DFT results

With r2SCAN molecular dynamics, we obtain for one impact of a neutral 25 eV Ar atom on α-cristobalite SiO2 (101), 4.9 OCH3 nm⁻² (normal incidence, trajectory passing 2.00 Å from a H atom 1.9 Å above the top and 1.51 Å from a H atom 0.6 Å above the top, slab at 0 K, depth measured down from the host's highest atom, negative above it) (remark: the total energy wasn't well conserved; one trajectory, not a mean) a change in potential energy ΔU at t = 292.7 fs of 5.95 eV.

Calculations on the recoil ejection of Cu from the surface of clean Cu(111) + 4.6 H/nm² (one trajectory following a 5.359 eV push of Cu directly away from the surface along its normal, 9 Cu-Cu and 2 Cu-H bonds holding it, 0.91 Å beneath the uppermost atom, 0.66 nm² cell at 0 K) with r2SCAN molecular dynamics yield a change in potential energy ΔU at t = 132.06 fs of 4.82 eV and a change in potential energy ΔU at t = 184.88 fs of 4.95 eV.

With r2SCAN molecular dynamics, we obtain for the recoil ejection of H from the surface of HF-modified H-Si(110) (originally one H on each top Si, 0.8 HF/nm² added) (H atom 1.14 Å below the topmost atom, with 1 H-Si bond to the surface, 4.007 eV recoil along the outward surface normal, 1.25 nm² cell, 0 K, single trajectory) a change in potential energy ΔU at t = 1.98 fs of 0.49 eV, a change in potential energy ΔU at t = 4.24 fs of 1.73 eV, a change in potential energy ΔU at t = 7.33 fs of 3.00 eV, a change in potential energy ΔU at t = 12.41 fs of 3.52 eV, a change in potential energy ΔU at t = 20.51 fs of 3.69 eV and a change in potential energy ΔU at t = 31.01 fs of 3.79 eV.

Calculations on the recoil ejection of Cl from the surface of aminated monoclinic HfO2(001), with 3.8 bridging NH2 and 3.8 bridging OH per nm², then modified (added HCl: 1.9 per nm²) (6.975 eV primary knock-on atom Cl, 0.96 Å deeper than the outermost atom, 2 Cl–Hf bonds to the slab, directed along the normal toward vacuum, 1.06 nm² cell, 0 K, one simulation) with r2SCAN molecular dynamics yield a change in potential energy ΔU at t = 8.68 fs of 0.41 eV, a change in potential energy ΔU at t = 17.68 fs of 0.96 eV, a change in potential energy ΔU at t = 26.68 fs of 1.39 eV, a change in potential energy ΔU at t = 35.68 fs of 1.71 eV, a change in potential energy ΔU at t = 46.18 fs of 2.03 eV and a change in potential energy ΔU at t = 55.18 fs of 2.32 eV.

Calculations on one impact of a neutral 50 eV Ar atom on 1L-MoS2 (incident angle 55° (0° = normal), undeflected path 1.18 Å from one S and 1.53 Å from a second, both in the top layer, sample at 0 K, depths referenced to the topmost host atom, negative outward) with r2SCAN molecular dynamics (remark: one trajectory, not a mean) yield a change in potential energy ΔU at t = 26.5 fs of 10.85 eV, a change in potential energy ΔU at t = 27.5 fs of 11.15 eV, a change in potential energy ΔU at t = 41.7 fs of 16.23 eV, a change in potential energy ΔU at t = 58.2 fs of 10.66 eV, a change in potential energy ΔU at t = 80 fs of 10.51 eV and a change in potential energy ΔU at t = 96 fs of 12.54 eV.

With r2SCAN molecular dynamics, we obtain for the recoil ejection of Ti from the surface of initially bare TiN(100), with N replaced by O at 5.6 per nm² (kick along the outward normal to Ti, 3 Ti-N and 2 Ti-O bonds to the surface, 0.27 Å below the highest atom, 0.71 nm² cell at 0 K, one trajectory at 7.839 eV recoil) a change in potential energy ΔU at t = 109.36 fs of 6.53 eV, a change in potential energy ΔU at t = 137.43 fs of 6.73 eV and a change in potential energy ΔU at t = 171.11 fs of 6.72 eV.

Calculations on one impact of a neutral 35 eV Ar atom on rearranged form of amorphous Si3N4 with F and NH (incident along the normal, aimed at a point 0.1 Å from the middle of the widest gap between the top atoms, on a line that passes 0.24 Å from H 1.7 Å below the top and 0.37 Å from N 2.5 Å below the top, slab at 0 K, depths below the host's highest atom, negative above it) with r2SCAN molecular dynamics (remark: one trajectory, not a mean; a learned potential made the glass) yield a change in potential energy ΔU at t = 32.4 fs of 14.83 eV, a change in potential energy ΔU at t = 44.7 fs of 19.43 eV, a change in potential energy ΔU at t = 80.7 fs of 21.03 eV, a change in potential energy ΔU at t = 142.8 fs of 17.74 eV, a change in potential energy ΔU at t = 193.9 fs of 15.19 eV and a change in potential energy ΔU at t = 227.1 fs of 14.63 eV.

Calculations on one impact of a neutral 25 eV Ar atom on hydroxylated α-phase Al2O3(0001) bearing 15.3 μ-OH per nm² (θ_i = 0°, aimed at a spot 0.1 Å from the highest-lying Al atom, trajectory line 1.63 Å from H lying 0.8 Å above the top and 1.67 Å from H lying 0.8 Å above the top, T = 0 K, depth counted down from the host's highest atom, negative above it) with r2SCAN molecular dynamics (remark: the total energy wasn't well conserved; one trajectory, not a mean) yield a change in potential energy ΔU at t = 1.2 fs of -0.04 eV, a change in potential energy ΔU at t = 7.1 fs of 0.05 eV, a change in potential energy ΔU at t = 13 fs of 0.98 eV, a change in potential energy ΔU at t = 19 fs of 4.80 eV, a change in potential energy ΔU at t = 27 fs of 12.88 eV and a change in potential energy ΔU at t = 30 fs of 14.31 eV.

Calculations on the recoil ejection of O from the surface of initially bare Al(100), then modified (added O: 3.1 per nm²) (kick along the outward normal to the O atom, which has 3 O-Al bonds to the surface and is outermost, 1.27 nm² cell at 0 K, one trajectory after a recoil of 10.07 eV) with r2SCAN molecular dynamics yield a change in potential energy ΔU at t = 4.98 fs of 1.15 eV, a change in potential energy ΔU at t = 10.54 fs of 3.60 eV, a change in potential energy ΔU at t = 16.14 fs of 5.45 eV, a change in potential energy ΔU at t = 24.48 fs of 6.56 eV, a change in potential energy ΔU at t = 34.44 fs of 7.19 eV and a change in potential energy ΔU at t = 44.01 fs of 7.63 eV.

With r2SCAN molecular dynamics, we obtain for the recoil ejection of Si from the surface of clean Si0.5Ge0.5(100)-p(2×2) surface with buckled dimers (kick along the outward normal to the Si atom, which has 3 Si-Ge and 1 Si-Si bonds to the surface and lies 1.55 Å below the highest atom, 1.22 nm² cell at 0 K, one trajectory after a recoil of 9.686 eV) a change in potential energy ΔU at t = 61.34 fs of 6.21 eV, a change in potential energy ΔU at t = 75.01 fs of 6.85 eV, a change in potential energy ΔU at t = 94.04 fs of 7.48 eV and a change in potential energy ΔU at t = 116.33 fs of 7.94 eV.

With r2SCAN molecular dynamics, we obtain for the recoil ejection of S from the surface of clean Mo(110) + 14.3 S/nm² (single recoil event of 6.231 eV, outermost S knocked outward at 0° to the surface normal, 1 S-Mo bond to the substrate, 0.84 nm² supercell at 0 K) a change in potential energy ΔU at t = 127.18 fs of 5.21 eV.

With r2SCAN molecular dynamics, we obtain for one impact of a neutral 25 eV Ar atom on free monolayer of h-BN (incident along the normal, aimed at a point 0.1 Å from the middle of the widest gap between the top atoms, on a line that passes 1.35 Å from N at the top and 1.38 Å from B at the top, slab at 0 K, depths below the host's highest atom, negative above it) (remark: one trajectory, not a mean) a change in potential energy ΔU at t = 1.2 fs of -0.02 eV, a change in potential energy ΔU at t = 7.1 fs of 0.31 eV, a change in potential energy ΔU at t = 13 fs of 2.70 eV, a change in potential energy ΔU at t = 20.6 fs of 11.67 eV, a change in potential energy ΔU at t = 22 fs of 13.08 eV and a change in potential energy ΔU at t = 49.1 fs of 12.98 eV.

Calculations on one impact of a neutral 15 eV Ar atom on GaN(0001) with an Cl to top-Ga ratio of 3:4 (incidence angle 0° from the normal, aiming point displaced 0.1 Å from the centre of the widest gap between the outermost atoms, closest approach of the incident line 0.89 Å to Ga 0.1 Å down and 0.96 Å to N 0.7 Å down from the top, substrate temperature 0 K, depths taken below the uppermost host atom, with negative values above it) with r2SCAN molecular dynamics (remark: one trajectory, not a mean) yield a change in potential energy ΔU at t = 244.3 fs of 5.70 eV.

Calculations on the recoil ejection of MgF4 from the surface of initially bare MgO(100), with O replaced by 2 F at 8.5 per nm² (kick along the outward normal to the group MgF4 as a whole with ligands that it shared with its neighbours, which has 1 Mg-O and 6 F-Mg bonds to the surface and whose Mg is outermost, 1.41 nm² cell at 0 K, one trajectory after a recoil of 11.25 eV) with r2SCAN molecular dynamics yield a change in potential energy ΔU at t = 12.87 fs of 2.54 eV, a change in potential energy ΔU at t = 25.16 fs of 4.70 eV, a change in potential energy ΔU at t = 42.96 fs of 6.72 eV, a change in potential energy ΔU at t = 65.77 fs of 8.06 eV, a change in potential energy ΔU at t = 95.77 fs of 8.54 eV and a change in potential energy ΔU at t = 146.77 fs of 8.84 eV.

With r2SCAN molecular dynamics, we obtain for the recoil ejection of O from the surface of bare bixbyite Y2O3(111) (PKA: outermost O, 3 O-Y bonds to the surface, recoil energy 12.43 eV at polar angle 25° from the outward normal, random unblocked azimuth, 1.94 nm² cell, 0 K, single MD trajectory) a change in potential energy ΔU at t = 5.22 fs of 1.26 eV, a change in potential energy ΔU at t = 10.07 fs of 3.34 eV, a change in potential energy ΔU at t = 15.52 fs of 5.35 eV, a change in potential energy ΔU at t = 22.82 fs of 6.71 eV, a change in potential energy ΔU at t = 30.88 fs of 7.47 eV and a change in potential energy ΔU at t = 40.75 fs of 7.92 eV.